Computed values

* gaseous CH2NMe2, name: dimethylaminomethyl radical: binary-encounter-Bethe (BEB) theory on G0W0 levels//ωB97X-D3(BJ) (remark: not checked against measurements) energy of the electron-impact ionisation cross-section maximum 74 eV
* gaseous SnF(hmds), name: (bis(trimethylsilyl)amido)fluorotin: binary-encounter-Bethe (BEB) theory on G0W0 levels//ωB97X-D3(BJ) (remark: not checked against measurements) energy of the electron-impact ionisation cross-section maximum 70 eV
* gaseous GeI3, name: triiodogermyl radical: binary-encounter-Bethe (BEB) theory on G0W0 levels//ωB97X-D3(BJ) (remark: not checked against measurements) energy of the electron-impact ionisation cross-section maximum 52 eV
* gaseous AlCl(NMe3), name: chloro(trimethylamine)aluminium: binary-encounter-Bethe (BEB) theory on G0W0 levels//ωB97X-D3(BJ) (remark: not checked against measurements) energy of the electron-impact ionisation cross-section maximum 66 eV